Task: estimate the r2SCAN ΔSCF on r2SCAN+rVV10 geometries result for a Ti atom (in C6H18N3Ti; bonded to 3 N, and to O of the surface) of the adsorbed product of the step O-H* + Ti(NMe2)4 → O-Ti(NMe2)3* + HNMe2 on AlN(10-10) with one OH adsorbed at each top-layer Al site and one H at each top-layer N site (coverage 1.08 per nm²) (remark: not checked against measurements; the surface is metastable, as it has a lower form; the product may have lower forms; less sure for a transition metal in a compound).
Answer: core-level Ti 2p3/2 binding-energy shift (relative to Ti bonded to 4 N in gaseous Ti(NMe2)4) 0.50 eV, initial-state part of the Ti 2p3/2 shift (relative to Ti bonded to 4 N in gaseous Ti(NMe2)4) 1.12 eV and final-state (screening) part of the Ti 2p3/2 shift (relative to Ti bonded to 4 N in gaseous Ti(NMe2)4) -0.62 eV

Task: estimate the RPBE ΔSCF on r2SCAN+rVV10 geometries result for a surface Ti atom (bonded to 5 N, and to Cl of the adsorbate; level with the adsorbate-free surface's top heavy atom; one of 2 alike) beside the adsorbed product of the step TiCl4 → TiCl3* + Cl* on bare TiN (100) substrate (coverage 0.86 per nm²) (remark: its lab check passed, but had no case like this; not fully relaxed in its magnetic state; the product may have lower forms).
Answer: XPS chemical shift of Ti 2p3/2 from the substrate component 0.09 eV

Q: What does r2SCAN ΔSCF on r2SCAN+rVV10 geometries give for a Ti atom (in C9H21O3Ti; bonded to 3 O, and to 2 O of the surface) of reacted Ti(OiPr)4 (split into C9H21O3Ti (on Mo and O) and C3H7O (on Mo)) on Mo(110) surface with a 1/2 ML (2×1) oxygen overlayer in threefold sites (coverage 0.55 per nm²) (remark: not checked against measurements; other products may be lower; less sure for a transition metal in a compound)?
A: The core-level Ti 2p3/2 binding-energy shift (relative to Ti bonded to 4 O in gaseous Ti(OiPr)4, after adding the adsorbate-free surface's work function) is -1.00 eV, the initial-state part of the Ti 2p3/2 shift (relative to Ti bonded to 4 O in gaseous Ti(OiPr)4, after adding the adsorbate-free surface's work function) is 1.98 eV and the final-state (screening) part of the Ti 2p3/2 shift (relative to Ti bonded to 4 O in gaseous Ti(OiPr)4, after adding the adsorbate-free surface's work function) is -2.98 eV.

Q: What does PBEsol ΔSCF on r2SCAN+rVV10 geometries give for a surface Ti atom (bonded to 5 O, and to F of the adsorbate; 1.6 Å below the adsorbate-free surface's top heavy atom) beside intact adsorbed XeF2 on hydroxylated (001) surface of anatase TiO2 with 4.7 terminal OH groups per nm² (coverage 0.78 per nm²) (remark: its lab check passed, but had no case like this; the real surface's full reconstruction is left out; at best metastable, as a reacted form is lower; less sure for a transition metal in a compound)?
A: The XPS chemical shift of Ti 2p3/2 from the substrate component is -0.04 eV.

Task: estimate the r2SCAN ΔSCF on r2SCAN+rVV10 geometries result for a Ti atom (in Br3Ti; bonded to 3 Br, and to 4 Si and 3 Co of the surface) of reacted TiBr4 (split into Br3Ti (on Co and Si) and Br (on Co and Si)) on clean Si-Co-Si trilayer-terminated CoSi2(111) (coverage 0.91 per nm²) (remark: not checked against measurements; other products may be lower; less sure for a transition metal in a compound).
Answer: EB(Ti 2p3/2) + Φ(adsorbate-free surface) − EB(Ti 2p3/2 of Ti bonded to 4 Br in gas-phase TiBr4) -4.15 eV, initial-state Ti 2p3/2 binding energy shift (vs. Ti bound to 4 Br in gaseous TiBr4, work function of the adsorbate-free surface added) -0.88 eV and final-state (FS) term of the Ti 2p3/2 CLS (ref. Ti bound to 4 Br in TiBr4 gas, adsorbate-free surface WF added) -3.27 eV

Task: estimate the PBEsol ΔSCF on r2SCAN+rVV10 geometries result for a surface Ti atom (bonded to 8 Si, and to F of the adsorbate; level with the adsorbate-free surface's top heavy atom) beside intact adsorbed SiF2 on bare C54-TiSi2(001) (coverage 0.64 per nm²) (remark: its lab check passed, but had no case like this; the thin slab distorts; the surface is metastable, as it has a lower form; a bond of the surface opens).
Answer: XPS chemical shift of Ti 2p3/2 from the substrate component 0.63 eV

Task: estimate the HSE06 ΔSCF on r2SCAN+rVV10 geometries result for a Ti atom (in C6H18N3Ti; bonded to 3 N, and to P of the surface) of the adsorbed product of the step Ti(NMe2)4 → Ti(NMe2)3* + NMe2* on bare InP (110) substrate (coverage 0.68 per nm²) (remark: not checked against measurements; the product may have lower forms; less sure, as electrons probably drifted into a level that the hole pulls down; less sure for a transition metal in a compound).
Answer: core-level Ti 2p3/2 binding-energy shift (relative to Ti bonded to 4 N in gaseous Ti(NMe2)4) 0.24 eV

Task: estimate the r2SCAN ΔSCF on r2SCAN+rVV10 geometries result for a Ti atom (in Cl3Ti; bonded to 3 Cl, and to S of the surface) of the adsorbed product of the step S-H* + TiCl4 → S-TiCl3* + HCl on zb-ZnS(110) with one H2S per outermost Zn, 1/3 dissociated into SH + H (coverage 0.82 per nm²) (remark: not checked against measurements; the surface is metastable, as it has a lower form; the product may have lower forms; less sure, as electrons probably drifted into a level that the hole pulls down; less sure for a transition metal in a compound).
Answer: titanium 2p3/2 core-electron binding energy shift (ΔCEBE) from Ti bonded to 4 Cl in gaseous TiCl4 -3.21 eV and final-state term of ΔBE(Ti 2p3/2) vs. gas-phase TiCl4 (reference Ti bonded to 4 Cl) -1.99 eV

Task: estimate the PBEsol ΔSCF on r2SCAN+rVV10 geometries result for a Ti atom (in I2Ti; bonded to 2 I, and to 2 O of the surface) of the adsorbed product of the step O-H* + O-TiI3* → (O)2TiI2* + HI (earlier: TiI4 binds at O-H and loses I as HI) on OH-terminated amorphous SiO2 (4.1 OH nm⁻²) (coverage 0.69 per nm²) (remark: not checked against measurements; one small patch, and a learned potential made the glass; the surface is metastable, as it has a lower form; the product may have lower forms; less sure for a transition metal in a compound).
Answer: core-level Ti 2p3/2 binding-energy shift (relative to Ti bonded to 4 I in gaseous titanium tetraiodide) 0.15 eV

Task: estimate the HSE06 ΔSCF on r2SCAN+rVV10 geometries result for a Ti atom (in I3Ti; bonded to 3 I, and to 2 O of the surface) of reacted TiI4 (split into I3Ti (on Hf and O) and I (on Hf)) on clean m-HfO2(-111) (coverage 0.76 per nm²) (remark: not checked against measurements; other products may be lower; less sure, as electrons probably drifted into a level that the hole pulls down; less sure for a transition metal in a compound).
Answer: core-level Ti 2p3/2 binding-energy shift (relative to Ti bonded to 4 I in gaseous titanium tetraiodide) -0.67 eV